Computed values

PW91 run on Pd3Co3GeSi2 (P-6), no spin (remark: doubtful: it includes the strain energy of another functional's geometry) finished: E − E(FM start) = 25.28 meV per Co atom
GGA-PBE run on WMoSe6 (P4/mmm) finished: formation energy from the elements = 0.17 eV/atom
HSE06+D3(BJ) run on ordered Ge0.5Sn0.5I2, atomically thin sheet, +1.5% biaxial strain in its plane finished: calculated bandgap = 2.47 eV
PET-OMAD-S (machine-learned potential) run on MoAg (Cmmm), +2% uniaxial strain along [001] (remark: without LO-TO splitting) finished: highest optical phonon frequency at Γ = 202 cm^-1
LDA run on ordered GeS0.25Se0.75 (Pm), -2% biaxial strain in the (001) plane finished: mh* (harmonic average over directions) = 0.282 mₑ
GGA-PBE run on RbCdF3 (Pm-3m), -0.75% biaxial strain in the (110) plane finished: elastic strain energy = 0.760 meV per atom, mean in-plane stress (negative in compression) = -0.656 GPa
PBE+rVV10L run on HfNb2N3 (P-3m1), on the lattice of HfZr2N3 finished: calculated bandgap = 0.00 eV
GGA-PBE run on TaNbMo3 (R3m) finished: near-Fermi-level density of states (DOS, window half-width ≈ 0.2 eV) = 0.530 states/eV per atom
LDA run on cubic K2TeCl6, at 2 GPa finished: mh* (harmonic average over directions) = 1.284 mₑ
MACE-MPA-0 (machine-learned potential) run on Mg4SnSiO8 (P2/m) finished: G_Hill = 89.13 GPa, Young's modulus (Voigt–Reuss–Hill average) = 221.5 GPa, νH = 0.243, polycrystalline longitudinal elastic wave velocity vl = 7.866 km/s, transverse sound velocity vt of the polycrystalline aggregate = 4.585 km/s, Debye temperature from elastic constants = 693.5 K
GGA-PBE run on Fe3AuSi6 (R-3m) finished: total magnetic moment per atom = 0.00 μB per atom
SevenNet-l3i5 (machine-learned potential) run on ordered Hf0.25Zr0.75Se2 (I-42m) finished: volume per atom = 24.3 Å³ per atom
GGA-PBEsol run on calcio-olivine (Ca2SiO4), -3% biaxial strain in the (001) plane finished: calculated bandgap = 4.34 eV
WC run on Ga2NP (P3m1), +3% biaxial strain in the (0001) plane, other dimensions held finished: DOS at the Fermi level = 0.092 states/eV per atom
rev-vdW-DF2 run on Ca3SnI8 (P3m1) finished: calculated lowest direct band-gap energy E_dir = 2.189 eV
GGA-PBEsol run on Sn2InAl3O8 (Cm) finished: calculated bandgap = 1.23 eV
GGA-PBE run on La2NiZnSb4 (P-4m2) finished: formation energy from the elements = -0.72 eV/atom
GGA-PBEsol run on ilmenite CdSnO3 (R-3), -1% biaxial strain in the (0001) plane finished: calculated bandgap = 1.13 eV; vs experiment: unstrained CdSnO3 (ilmenite, R-3): band gap = 3.07 eV
GGA-PBEsol run on CoZn (P-6m2) finished: unit-cell edge length a = 2.558 Å, c-axis lattice parameter = 4.101 Å, mass per unit volume = 8.884 g/cm^3, nearest-neighbor distance averaged over all atoms = 2.527 Å, distance from cobalt to the closest atom in its first coordination shell = 2.527 Å, largest Co–ligand distance in the first coordination shell = 2.558 Å
GGA-PBEsol run on Al3PAs2 (Imm2), -2% uniaxial strain along [010] finished: unit-cell edge length a = 3.968 Å, lattice parameter b = 11.65 Å, c-axis lattice parameter = 5.655 Å, mass per unit volume = 3.325 g/cm^3, nearest-neighbor distance averaged over all atoms = 2.391 Å, distance from aluminum to the closest atom in its first coordination shell = 2.359 Å
GGA-PBEsol run on Zr3Nb2Cr3N8 (Pm) finished: calculated bandgap = 0.00 eV
MACE-MPA-0 (machine-learned potential) run on BaMgZrTiO6 (F-43m) finished: formation energy from the elements = -2.94 eV/atom
GGA-PBEsol run on LiHS (Pmc2_1), -3% uniaxial strain along [010] (remark: doubtful) finished: lowest zone-center optical phonon frequency (negative if imaginary) = -28.65 cm^-1
PET-OMat-S (machine-learned potential) run on MgZn3S2Se2 (P3m1), at 4 GPa finished: volume per atom = 21.3 Å³ per atom